Simulation summary

hexagonal LiCl (space group P63/mmc) by diffusion Monte Carlo on cohesion (with LDA's fixed nodes, against r2SCAN) -> DMC correction to the cohesive energy 0.11 eV atom⁻¹
antifluorite Li2O by diffusion Monte Carlo on cohesion (with LDA's fixed nodes, against r2SCAN) -> DMC correction to the cohesive energy 0.05 eV atom⁻¹
tetragonal AlPO4 (space group I-4) by diffusion Monte Carlo on cohesion (with LDA's fixed nodes, against r2SCAN) -> DMC correction to the cohesive energy 0.00 eV atom⁻¹
chalcopyrite BeSiN2 (space group I-42d) by diffusion Monte Carlo on cohesion (with LDA's fixed nodes, against r2SCAN) -> DMC correction to the cohesive energy -0.04 eV atom⁻¹
alpha-Sr3(PO4)2 by diffusion Monte Carlo on cohesion (with LDA's fixed nodes, against r2SCAN) -> DMC correction to the cohesive energy -0.01 eV atom⁻¹
halite (NaCl) by diffusion Monte Carlo on cohesion (with LDA's fixed nodes, against r2SCAN+rVV10) -> DMC correction to the cohesive energy -0.04 eV atom⁻¹
rhombohedral BAsO3 (space group R3) by diffusion Monte Carlo on cohesion (with LDA's fixed nodes, against r2SCAN+rVV10) -> DMC correction to the cohesive energy -0.15 eV atom⁻¹
beta-Mg3As2 (space group P-3m1) by diffusion Monte Carlo on cohesion (with LDA's fixed nodes, against r2SCAN+rVV10) -> DMC correction to the cohesive energy -0.23 eV atom⁻¹
cubic Be3N2 (space group Ia-3) by diffusion Monte Carlo on cohesion (with LDA's fixed nodes, against r2SCAN+rVV10) -> DMC correction to the cohesive energy -0.34 eV atom⁻¹
ScAlCO (space group R-3m) by diffusion Monte Carlo on cohesion (with LDA's fixed nodes, against r2SCAN) -> DMC correction to the cohesive energy -0.02 eV atom⁻¹
kotoite (Mg3(BO3)2) by diffusion Monte Carlo on cohesion (with LDA's fixed nodes, against r2SCAN) -> DMC correction to the cohesive energy -0.09 eV atom⁻¹
rock-salt SrSe by diffusion Monte Carlo on cohesion (with LDA's fixed nodes, against r2SCAN) -> DMC correction to the cohesive energy -0.01 eV atom⁻¹
tetragonal BeAl2SiN4 (space group I-42m) by diffusion Monte Carlo on cohesion (with LDA's fixed nodes, against r2SCAN) -> DMC correction to the cohesive energy -0.01 eV atom⁻¹
triclinic Be13Si3B6C2 (space group P1) by diffusion Monte Carlo on cohesion (with LDA's fixed nodes, against r2SCAN) -> DMC correction to the cohesive energy -0.35 eV atom⁻¹
chalcopyrite BeCN2 (space group I-42d) by diffusion Monte Carlo on cohesion (with LDA's fixed nodes, against r2SCAN) -> DMC correction to the cohesive energy -0.08 eV atom⁻¹
rhombohedral SiB2CS2 (space group R-3m) by diffusion Monte Carlo on cohesion (with LDA's fixed nodes, against r2SCAN+rVV10) -> DMC correction to the cohesive energy -0.15 eV atom⁻¹
Mg3ZnO4 (space group I4/mmm) by diffusion Monte Carlo on cohesion (with LDA's fixed nodes, against r2SCAN) -> DMC correction to the cohesive energy -0.12 eV atom⁻¹
triclinic C5H4O3N2S2 (space group P-1) by diffusion Monte Carlo on cohesion (with LDA's fixed nodes, against r2SCAN+rVV10) -> DMC correction to the cohesive energy -0.12 eV atom⁻¹
rhombohedral Be4SiC3 (space group R-3m) by diffusion Monte Carlo on cohesion (with LDA's fixed nodes, against r2SCAN) -> DMC correction to the cohesive energy -0.22 eV atom⁻¹
tetragonal BeF2 (space group I-42d) by diffusion Monte Carlo on cohesion (with LDA's fixed nodes, against r2SCAN) -> DMC correction to the cohesive energy -0.08 eV atom⁻¹
trigonal SrScIO6 (space group P312) by diffusion Monte Carlo on cohesion (with LDA's fixed nodes, against r2SCAN) -> DMC correction to the cohesive energy -0.16 eV atom⁻¹
rhombohedral MgSiF6 (space group R-3) by diffusion Monte Carlo on cohesion (with LDA's fixed nodes, against r2SCAN) -> DMC correction to the cohesive energy 0.00 eV atom⁻¹
orthorhombic Cs2SiSb2 (space group Ibam) by diffusion Monte Carlo on cohesion (with LDA's fixed nodes, against r2SCAN) -> DMC correction to the cohesive energy 0.02 eV atom⁻¹
Na2B6Se3 (space group R-3c) by diffusion Monte Carlo on cohesion (with LDA's fixed nodes, against r2SCAN) -> DMC correction to the cohesive energy -0.08 eV atom⁻¹